{"formula": "Ge2BiSbTe5", "sg": "Cm", "case": "(0 1 0)-oriented surface, slab thickness = 12.3 Å", "xc": "HSE06@PBE", "remark": "doubtful: differences from other cells or methods may come from unequal k-meshes, smearings or other settings", "calculated smallest direct gap [eV]": 1.207}
{"formula": "MnP-type nickel monosilicide", "sg": "Pnma", "case": "(0 0 1)-oriented surface, slab thickness = 8.3 Å", "xc": "DFT-r2SCAN", "density of states within about 0.2 eV of the Fermi level [states/eV per atom]": 0.434}